Calculated properties

Crystal	Space group	Case	Method	Remark	Axial ⁹³Nb hyperfine coupling b (A∥ = a + 2b) [MHz]
alpha-quartz SiO2	P3221	Nb on Si's site, charge -1, spin 1, about C2 symmetry, nucleus: Nb with 4 O at 1.97 to 2.02 Å, part of the defect and with the most spin	hybrid DFT (HSE06)	transition-metal guests' couplings missed their lab check; the orbital term is left out, and may be large	26.2